First-principles data

crystal	space group	system	functional	remark	result
tetragonal Nb1 Rh1 Ta1 Ti1	P4mm, #99	(110) facet, 9.0 Å thick layer	HSE	-	density of states within about 0.2 eV of the Fermi level 0.623 states/eV per atom
cubic Ag1 Mg1 Sn1	F-43m, #216	(110) facet, 4.6 Å thick layer	MS-B86bl	doubtful	density of states within about 0.2 eV of the Fermi level 0.559 states/eV per atom
Mn2CoSn	F-43m	(110) surface, 4.2 Å film	r²SCAN	-	density of states within about 0.2 eV of the Fermi level 0.590 states/eV per atom; spin polarisation near the Fermi level -7.41 %; largest spin moment on one atom 3.934 μB
monoclinic C6 Hf5 Sc1	C2/m, #12	(010) facet, 4.9 Å thick layer	HSE	-	density of states within about 0.2 eV of the Fermi level 0.301 states/eV per atom
tetragonal Ag1 Cu5 Ni1	I4mm, #107	(100) facet, 6.6 Å thick layer	r²SCAN	-	density of states within about 0.2 eV of the Fermi level 0.452 states/eV per atom
RuRh3	-	(100) film, about 8 Å thick, with Fe for the outermost Ru	r²SCAN	-	density of states within about 0.2 eV of the Fermi level 1.233 states/eV per atom; spin polarisation near the Fermi level 0.68 %; largest spin moment on one atom 3.481 μB
orthorhombic Ru1 Ti3	Immm, #71	-	r²SCAN+SOC	-	density of states within about 0.2 eV of the Fermi level 1.006 states/eV per atom; mean Fermi velocity 2.726 10⁵ m/s
RhAu8	I4/mmm	(110) surface, 12.1 Å film	r²SCAN	-	density of states within about 0.2 eV of the Fermi level 0.466 states/eV per atom
CsGaP	Immm	(100) surface, 5.8 Å film	r²SCAN+D3(BJ)-ATM+SOC	doubtful: the run may have ended in a false, metastable or unconverged electronic or spin state	density of states within about 0.2 eV of the Fermi level 0.824 states/eV per atom
orthorhombic Ga1 Rh6 Sc5	Immm, #71	(001) facet, 6.7 Å thick layer	GGA-PBEsol	-	density of states within about 0.2 eV of the Fermi level 0.593 states/eV per atom
MgRh3In2	Cmmm	(010) surface, 20.1 Å film	r²SCAN	-	density of states within about 0.2 eV of the Fermi level 0.374 states/eV per atom
tetragonal S1 Sb1 U1	P4/nmm, #129	-	OFR2	-	density of states within about 0.2 eV of the Fermi level 1.181 states/eV per atom; spin polarisation near the Fermi level 69.49 %; largest spin moment on one atom 2.450 μB
PdAu2Sn4	C2/m	(110) surface, 11.7 Å film	HSE	-	density of states within about 0.2 eV of the Fermi level 0.328 states/eV per atom
Ca1 In4 Zn1	-	slab cut parallel to the (110) plane, approximately 13 Å thick, indexed in the ordered unit cell, with Li on the outermost Ca sites	r²SCAN	-	density of states within about 0.2 eV of the Fermi level 0.340 states/eV per atom
monoclinic Ag5 Se1 Te2	C2/c, #15	(110) facet, 8.7 Å thick layer	GGA-PBEsol	-	density of states within about 0.2 eV of the Fermi level 0.315 states/eV per atom
hexagonal As2 La2 Rh1	P6_3/mmc, #194	(11-20) facet, 4.2 Å thick layer	EV93	-	density of states within about 0.2 eV of the Fermi level 0.765 states/eV per atom
orthorhombic Se4 Sn1 Ta2	Imm2, #44	(100) facet, 8.5 Å thick layer	HISS	-	density of states within about 0.2 eV of the Fermi level 0.316 states/eV per atom
tetragonal Hf4 Ir1 Ru3	I4/mmm, #139	(100) facet, 4.6 Å thick layer	HSE	-	density of states within about 0.2 eV of the Fermi level 0.457 states/eV per atom
tetragonal Ir1 Mn1 P2 Sr1	I-4m2, #119	(100) facet, 3.9 Å thick layer	GGA-PBEsol	-	density of states within about 0.2 eV of the Fermi level 0.725 states/eV per atom; spin polarisation near the Fermi level -10.36 %; largest spin moment on one atom 3.202 μB
Mg5VRh6	Cmmm	(010) surface, 12.9 Å film	r²SCAN	-	density of states within about 0.2 eV of the Fermi level 0.428 states/eV per atom
orthorhombic Ga1 Ge2 Pd8	Immm, #71	(001) facet, 11.6 Å thick layer	r²SCAN	-	density of states within about 0.2 eV of the Fermi level 0.407 states/eV per atom
hexagonal As1 Pd1 Y1	P6_3mc, #186	-	TASK	-	density of states within about 0.2 eV of the Fermi level 0.254 states/eV per atom
hexagonal S1 Sc2	P6_3/mmc, #194	(10-10) facet, 11.9 Å thick layer	HSEsol	-	density of states within about 0.2 eV of the Fermi level 0.670 states/eV per atom
La1 Pt1	-	slab cut parallel to the (110) plane, thickness ≈ 13 Å, Sc substituted for the outermost La	r²SCAN	-	density of states within about 0.2 eV of the Fermi level 0.560 states/eV per atom
Ba3Sr	Cmcm	-	r²SCAN	-	density of states within about 0.2 eV of the Fermi level 1.252 states/eV per atom
trigonal Al4 Mg1 Y1	P-3m1, #164	(10-10) facet, 14.3 Å thick layer	HSE	-	density of states within about 0.2 eV of the Fermi level 0.424 states/eV per atom
orthorhombic Mo2 Ta1 W1	Imm2, #44	(010) facet, 9.0 Å thick layer	HISS	-	density of states within about 0.2 eV of the Fermi level 0.528 states/eV per atom
tetragonal Ca1 Co1 Si1	P4/nmm, #129	(100) facet, 9.7 Å thick layer	HSE	-	density of states within about 0.2 eV of the Fermi level 0.533 states/eV per atom
tetragonal As1 Sc4 Te3	I4/mmm, #139	(100) facet, 14.2 Å thick layer	r²SCAN+SOC	-	density of states within about 0.2 eV of the Fermi level 0.630 states/eV per atom
MgYZn	P-62m	(10-10) surface, 6.4 Å film	GGA-PBEsol	-	density of states within about 0.2 eV of the Fermi level 1.123 states/eV per atom
monoclinic Pt2 Sn1 Sr2	C2/c, #15	-	vdW-DF-cx	-	density of states within about 0.2 eV of the Fermi level 0.530 states/eV per atom
tetragonal Cu1 Nb3 Ru4	I4/mmm, #139	(100) facet, 4.4 Å thick layer	HISS	doubtful	density of states within about 0.2 eV of the Fermi level 0.357 states/eV per atom